We ran HSE06+SOC on electrons in MgCd3Se4 in P-43m and found that its S at carrier concentration 1e+18 cm⁻³ and T = 300 K is -248 uV/K, its S at carrier concentration 1e+19 cm⁻³ and T = 300 K is -90 uV/K and its S at carrier concentration 1e+20 cm⁻³ and T = 300 K is -24 uV/K.

We ran HSE06+SOC on free holes in potassium beryllium phosphate (KBePO4) in Pna21, #33 and found that its S at carrier concentration 1e+18 cm⁻³ and T = 600 K is 755 uV/K, its S at carrier concentration 1e+19 cm⁻³ and T = 600 K is 557 uV/K, its S at carrier concentration 1e+20 cm⁻³ and T = 600 K is 359 uV/K and its S at carrier concentration 1e+21 cm⁻³ and T = 600 K is 171 uV/K.

We ran r2SCAN on NaCdPO4 in Pnma (at 300 K) and found that its lattice thermal conductivity κL is 2.7 W m-1 K-1, its lattice thermal conductivity without isotope scattering is 2.7 W m-1 K-1, its κph with boundary scattering for 100 nm grains is 2.1 W m-1 K-1, its phonon thermal diffusivity is 1.1 mm²/s, its isochoric heat capacity Cv is 2.32 MJ/(m³ K) and its anharmonic linewidth/frequency (heat-capacity-weighted, %) is 3.5.

When free holes in AlSnSe2 in I4/mcm, #140 is calculated with HSE06+SOC, the S at carrier concentration 1e+18 cm⁻³ and T = 300 K is -3 uV/K, the S at carrier concentration 1e+19 cm⁻³ and T = 300 K is -3 uV/K, the S at carrier concentration 1e+20 cm⁻³ and T = 300 K is -3 uV/K and the S at carrier concentration 1e+21 cm⁻³ and T = 300 K is -3 uV/K.